First-principles data

formula	space group	system	functional	remark	result
NbF$_4$* → NbF$_3$* + F* on the Si-terminated NbSi$_2$(10-12) surface	-	-	harmonic transition-state theory on rev-vdW-DF2	this method missed its lab check on barriers; the surface itself rearranges	log10 of the forward rate constant in s⁻¹ (200 °C) 7.4; log10 of the forward rate constant in s⁻¹ (300 °C) 8.2; log10 of the forward rate constant in s⁻¹ (400 °C) 8.8; log10 of the backward rate constant in s⁻¹ (300 °C, per site at unit coverages) 6.6
HfN	Fm-3m	randomly placed C atoms on N sites, 5.8 per 100 lattice sites, or 12% of the N sites, atoms at rest, averaged over directions	r²SCAN + Kubo-Greenwood on PBEsol geometries	not checked against measurements	residual resistivity 3.4 μΩ cm; residual resistivity per defect concentration 0.59 μΩ cm per % of sites
the gas-phase dissociative ionization e⁻ + NSi2H6 → SiH3N⁺ (rearranged) + SiH3 + 2 e⁻	-	parent molecule: disilylaminyl radical	ωB97M-V//ωB97X-D3(BJ)	not checked against measurements	thermochemical threshold energy at 0 K 11.04 eV
am-InGaZnO$_4$	-	O atom (bonded to 3 In and 1 Zn; 2.56 Å from the defect) at an O vacancy (charge 0; the missing O was bonded to 2 In and 2 Zn; nearest metals In at 1.4 Å, Zn at 1.8 Å, In at 2.4 Å, Zn at 2.8 Å and In at 3.8 Å)	r2SCAN meta-GGA	such values missed their lab check; a learned potential made the glass	quadrupole coupling C_Q of ¹⁷O 2.19 MHz; field-gradient asymmetry η 0.09
loss of one Cl atom from adsorbed AlH$_3$Cl to the Ru(0001) surface, leaving AlH$_3$* and Cl*	-	-	r²SCAN+rVV10//rev-vdW-DF2	the same calculation in rev-vdW-DF2 missed its lab check; DFT didn't follow the whole path	activation barrier from the adsorbed reactant 0.86 eV
hydroxylated monoclinic HfO$_2$(001) with 7.6 bridging OH/nm²	-	reaction O-Hf(NMe2)3* + H2O → O-Hf(NMe2)2(OH)* + HNMe2 (co-reactant's ligand exchange; following O-H* + Hf(NMe2)4 → O-Hf(NMe2)3* + HNMe2; the grafted Hf is bonded to two O and one OH of the surface), 1.06 nm² cell	r²SCAN+rVV10	this method missed its lab check on barriers	activation barrier (from an intermediate) 0.23 eV; transition-state energy (relative to the separated reactants) -1.01 eV; reverse barrier (from an intermediate) 0.41 eV; overall barrier (largest rise from any state to a later one, desorption included) 1.04 eV
am-Ga$_2$O$_3$	-	O atom (bonded to 3 Ga at 1.87 to 1.95 Å), defect-free, quenched sample 2	r²SCAN with semicore states	such values missed their lab check; a learned potential made the glass	quadrupole coupling C_Q of ¹⁷O 5.59 MHz
the gas-phase dissociative ionization e⁻ + ZrOCl2 → ZrOCl⁺ + Cl + 2 e⁻	-	-	ωB97M-V//ωB97X-D3(BJ)	not checked against measurements	thermochemical threshold energy at 0 K 12.26 eV